Simulation summary

rVV10 gives rhombohedral ZrTeHI [#160] a minimum optical phonon frequency ω_min at the Γ point (imaginary modes negative) of 86.84 cm-1.
SCAN gives orthorhombic TaNbN2 [#44] (-3% biaxial strain in the (001) plane) (remark: doubtful: the gap is so narrow that the bands may be inverted) a me* of 0.39 m_0.
GLLB-SC gives hexagonal SiO2 [#180] (+0.8% uniaxial strain along [0001]) (remark: doubtful) a harmonic mean of the directional hole effective masses of 3.443 m_0.
r2SCAN meta-GGA predicts that monoclinic Ag2ZnSc2S5 [#8] has a formation enthalpy of -1.21 eV atom⁻¹.
GGA-PBEsol predicts that tetragonal Sc3Ag2 [#139] (remark: without LO-TO splitting) has a maximum zone-center phonon frequency (no LO-TO splitting) of 226 cm-1.
PET-OMat-S (machine-learned potential) predicts that CrGa3 [I4/mmm] (remark: not the ground state) has a minimum optical phonon frequency ω_min at the Γ point (imaginary modes negative) of 68.81 cm-1.
r2SCAN+D4 gives triclinic C12H12Br2Cl2CuN2 [#2] (+3% biaxial strain in the (001) plane, other dimensions held) a largest single-site spin moment (m_max) of 0.547 μB.
r2SCAN+D3(BJ) predicts that monoclinic In3GaS4 [#8] (-1% biaxial strain in the (100) plane) has a harmonic mean of the directional hole effective masses of 0.388 m_0, a strain energy Es of 1.835 meV/atom and an avg. in-plane stress (+ = tension) of -1.130 GPa.
PET-OMat-S (machine-learned potential) predicts that orthorhombic In2Al3P4Sb [#44] has a GH of 35.57 GPa, an E_Hill of 90.01 GPa, a VRH Poisson's ratio of 0.265, a Vickers hardness (empirical model) of 5.371 GPa, a longitudinal acoustic velocity (polycrystalline average) of 5.451 km s⁻¹ and a transverse wave speed cT in a polycrystalline solid of 3.082 km s⁻¹.
SevenNet-0 (machine-learned potential) predicts that cubic SnZn3 [#221] (on the lattice of SnNi3) has a GH of 51.75 GPa, an E_Hill of 143.1 GPa, an elastic modulus C11 of 251.3 GPa, an elastic modulus C12 of 178.7 GPa, an elastic modulus C44 of 65.66 GPa and a VRH Poisson's ratio of 0.383.
GGA-PBEsol predicts that monoclinic C8H6O2 [#14] has a calculated minimum direct band gap of 2.800 eV.
HSE06 hybrid DFT predicts that orthorhombic MgZn5S6 [#21] (-1% uniaxial strain along [001]) has a strong-absorption edge at α = 10 × 10⁴ cm⁻¹ of 4.826 eV, a R(589 nm) of 15.55 %, a refractive index at 589 nm of 2.302, a k (589 nm) of 0.000, a refractive index at 193 nm of 3.150 and a k (193 nm) of 0.833.
vdW-DF gives orthorhombic Rb2CdPb [#63] (remark: doubtful: the gap is so narrow that the bands may be crossed or inverted) a calculated minimum direct band gap of 0.231 eV.
r2SCAN+SOC gives Ta5Mn4Ni [P4/mmm] (+1% biaxial strain in the (001) plane) a near-Fermi-level density of states (DOS, window half-width ≈ 0.2 eV) of 0.590 states/eV per atom.
HSE06+D3(BJ) gives monoclinic C8H10Sb2 [#14] a calculated minimum direct band gap of 0.387 eV and a harmonic mean of the directional hole effective masses of 0.755 m_0.
r2SCAN meta-GGA predicts that rhombohedral Ca4NiS6 [#167] has a calculated minimum direct band gap of 0.510 eV.